We ran r²SCAN+rVV10//rev-vdW-DF2 on the reaction RuCl4(g) + 2 H2(g) → Ru(s) + 4 HCl(g) (remark: this method missed its lab check, putting depositions too far uphill) and found that its electronic energy change of the reaction, ΔE is -1.86 eV, its Gibbs free energy of reaction at 200 °C and 1 bar partial pressure of each gas is -2.47 eV, its Gibbs free energy of reaction at 300 °C and 1 bar partial pressure of each gas is -2.60 eV and its Gibbs free energy of reaction at 400 °C and 1 bar partial pressure of each gas is -2.73 eV.